DFT results

Ba11SnO12 (Cm, No. 8); DFT-PBEsol; atomic volume 20 Å3/atom
cubic LaS(100)/cubic Co(111) interface; r²SCAN+rVV10; work of separation per unit area 2.06 J/m2; shortest film–substrate distance 2.59 Å; contact potential difference Φ(LaS) − Φ(Co) -3.16 eV
Mg2Ir2B (Immm, No. 71); DFT-PBEsol; B0 150 GPa
cubic HoRh(110)/SiO2(001) (I-42d) interface; r²SCAN+rVV10; shortest film–substrate distance 2.11 Å
P6/mmm ScB2(10-11) on Fm-3m CaO(100); r²SCAN+rVV10; shortest film–substrate distance 2.19 Å; interface dipole Δ 1.94 eV
orthorhombic TiSi(210)/hexagonal ZnO(10-10) stack; r²SCAN+rVV10 with HSE06 band edges (remark: this method failed a lab check: a barrier's change between two metals on one substrate); electron injection barrier 0.0196 eV; hole injection barrier 2.50 eV
CdTa/HfO2 interface; DFT (r2SCAN) (remark: a learned potential made the glass; this method failed a lab check: effective work function on HfO₂); effective workfunction Φ_eff 3.67 eV
cubic Pt(111)/cubic CaS(100) stack, fit 2; r²SCAN+rVV10 with HSE06 band edges (remark: this method failed a lab check: a barrier's change between two metals on one substrate); electron injection barrier 1.35 eV; hole injection barrier 2.05 eV
Pt4InSn (Pmc21); DFT (r2SCAN); net spin moment 0.0 μ_B/atom
P63/mmc BN(0001) on P-4m2 HgCdTe2(100) [zincblende (110)], fit 4; r²SCAN+rVV10 with HSE06 band edges; ΔEv (BN relative to HgCdTe2) -1.44 eV; ΔEc (BN relative to HgCdTe2) 3.65 eV
InGaAs (In content 87.5%)/In0.8125Al0.1875As0.375P0.625 heterostructure (substrate: InAs(001)); HSE06 with spin–orbit coupling; ΔEc (In0.8125Al0.1875As0.375P0.625 relative to In0.875Ga0.125As) 0.524 eV; ΔEv (In0.875Ga0.125As relative to In0.8125Al0.1875As0.375P0.625) 0.206 eV; calculated band gap of In0.875Ga0.125As 0.256 eV; calculated band gap of In0.8125Al0.1875As0.375P0.625 0.986 eV
InGaN (In content 37.5%)/GaN heterostructure (substrate: In0.125Ga0.875N(10−10)); HSE06 with spin–orbit coupling (remark: this method failed a lab check: barrier for holes); ΔEv (In0.375Ga0.625N relative to GaN) 0.239 eV
Cd(0001) on La-ended La2SiO5(010) (X1 oxyorthosilicate structure); r²SCAN+rVV10 with HSE06 band edges; electron injection barrier 2.41 eV
BiAl0.25Ga0.75O3/KTa0.75Nb0.25O3 on SrTiO3(001); a dielectric-dependent hybrid with spin–orbit coupling; ΔEv (BiAl0.25Ga0.75O3 relative to KTa0.75Nb0.25O3) 0.907 eV; calculated band gap of BiAl0.25Ga0.75O3 3.01 eV; calculated band gap of KTa0.75Nb0.25O3 3.55 eV
CaCdHf2O6 (P21/m); hybrid DFT (HSE06); calculated direct gap Eg^dir 5.04 eV; calculated E_gap with SO coupling 5.00 eV
P63mc BeO(11-20) on I4/mmm Sr4P2O(101); r²SCAN+rVV10; work of separation per unit area 0.607 J/m2; shortest film–substrate distance 2.09 Å; interface dipole Δ 1.17 eV
hexagonal MoS2(0001)/tetragonal AlInP2(100) [zincblende (110)] interface, fit 3; r²SCAN+rVV10; work of separation per unit area 0.279 J/m2; shortest film–substrate distance 3.24 Å; interface dipole Δ 0.0518 eV
InGaAs (In content 56.25%)/Al0.3125Ga0.6875As0.125Sb0.875 heterostructure (substrate: InP(001)); HSE06 with spin–orbit coupling; ΔEc (Al0.3125Ga0.6875As0.125Sb0.875 relative to In0.5625Ga0.4375As) 0.958 eV; ΔEv (In0.5625Ga0.4375As relative to Al0.3125Ga0.6875As0.125Sb0.875) -0.608 eV; calculated band gap of In0.5625Ga0.4375As 0.601 eV; calculated band gap of Al0.3125Ga0.6875As0.125Sb0.875 0.952 eV
VS2/SnS monolayer; r²SCAN+rVV10; work of adhesion W_adh for rigid separation 0.386 J/m2; vertical distance between the monolayer and the surface 3.06 Å; contact work function 5.68 eV; change in vacuum level upon adsorption of the 2D material -0.830 eV
Y2CTe (P63/mmc), partner: Mg(0001), face: (0 0 1); a learned potential, on a structure that it relaxed and DFT didn't; interfacial work of adhesion to (0001)-oriented magnesium, with both relaxation and energies from an ML potential rather than DFT 0.81 J/m2
In0.8125Ga0.1875As/Al0.625Ga0.375As0.375Sb0.625 on In0.75Al0.25As(001); HSE06 with spin–orbit coupling; ΔEc (Al0.625Ga0.375As0.375Sb0.625 relative to In0.8125Ga0.1875As) 1.18 eV; ΔEv (In0.8125Ga0.1875As relative to Al0.625Ga0.375As0.375Sb0.625) -0.155 eV; calculated band gap of In0.8125Ga0.1875As 0.406 eV; calculated band gap of Al0.625Ga0.375As0.375Sb0.625 1.43 eV
cubic Si(110)/cubic BP(110) interface; r²SCAN+rVV10; work of separation per unit area 2.73 J/m2; shortest film–substrate distance 1.99 Å; interface dipole Δ -0.475 eV
hexagonal BeO(10-10)/tetragonal Ba2ZrO4(001) interface; r²SCAN+rVV10; work of separation per unit area 1.47 J/m2; shortest film–substrate distance 1.72 Å; interface dipole Δ 3.14 eV
orthorhombic YAlO3(001)/orthorhombic ScAlO3(001) interface, fit 2; r²SCAN+rVV10; work of separation per unit area 4.01 J/m2; shortest film–substrate distance 1.87 Å; interface dipole Δ -0.423 eV
orthorhombic SrSn(010)/hexagonal AlN(11-20) stack, fit 2; r²SCAN+rVV10 with HSE06 band edges (remark: this method failed a lab check: a barrier's change between two metals on one substrate); electron injection barrier 1.95 eV; hole injection barrier 3.69 eV
Ti8Ga4N (P4/mmm, No. 123), partner: MgO(001); r²SCAN+rVV10; W_adh with MgO(001) (DFT, r²SCAN+rVV10) 2.44 J/m2
cubic Rh(100)/orthorhombic VB(010) interface; r²SCAN+rVV10; work of separation per unit area 5.86 J/m2; shortest film–substrate distance 2.30 Å; contact potential difference Φ(Rh) − Φ(VB) 1.22 eV
P63mc BeO(10-10) on P213 FeSi(100); r²SCAN+rVV10; work of separation per unit area 1.40 J/m2; shortest film–substrate distance 2.00 Å; interface dipole Δ -0.551 eV
cubic TiC(100)/cubic LaMg3(111) interface, fit 2; r²SCAN+rVV10; work of separation per unit area 1.99 J/m2; shortest film–substrate distance 2.16 Å; contact potential difference Φ(TiC) − Φ(LaMg3) 1.57 eV
orthorhombic SrSnO3(001) deposited on orthorhombic MgB7(010); r²SCAN+rVV10 with HSE06 band edges; ΔEv (SrSnO3 relative to MgB7) -2.83 eV; ΔEc (SrSnO3 relative to MgB7) -1.41 eV
Fm-3m CeO2(111) on F-43m AlP(111)A, fit 2; r²SCAN+rVV10 with HSE06 band edges; ΔEv (CeO2 relative to AlP) -2.11 eV; ΔEc (CeO2 relative to AlP) -0.896 eV
orthorhombic Ni3B(010)/cubic BeTe(110) stack; r²SCAN+rVV10 with HSE06 band edges (remark: this method failed a lab check: a barrier's change between two metals on one substrate); electron injection barrier 1.46 eV; hole injection barrier 0.921 eV